First-principles data

With rev-vdW-DF2 on r2SCAN+rVV10 geometries, we obtain for the reaction Si-O + HF → Si-F + H-O of one molecule with one Si-O bond in densified amorphous SiO2 (at one 1.63 Å bond picked as typical, with the attacked Si bonded to 4 O, and the leaving O to 2 Si at an angle of 148° to the bond) (remark: barely checked against measurements; the glass is a bond-switching model; probably about 0.2 eV too low, to judge by coupled cluster on molecules) a transition state energy E_TS (referenced to the free gas and pristine glass) of 1.10 eV and an activation energy relative to the molecule's lowest-energy state next to the bond of 0.30 eV. With optB88-vdW//r2SCAN+rVV10, we obtain for the reaction N-H* + HfCl4 → N-HfCl3* + HCl at a full inhibitor layer of 1,2-ethanedithiol (bound by ethanedithiol + NH2* → C2H5S2* + NH3; 3.4 per nm²), less one molecule per cell, on amorphous Si3N4, surface groups: 4.3 NH2/nm² + 4.3 NH/nm² (1.16 nm² surface unit cell) (remark: not checked against measurements; a lower path may exist; an unconfirmed saddle; its edge-sharing tetrahedra may be unusually reactive; one patch of a glass that a learned potential made; the reference layer relaxed to a lower form; the slab has a lower form) an E_TS relative to the separated reactants of 0.27 eV, an energy barrier with respect to the adsorbed state of 1.52 eV and a ΔE_TS = E_TS(with inhibitor) − E_TS(without inhibitor), best site on each surface of 1.50 eV.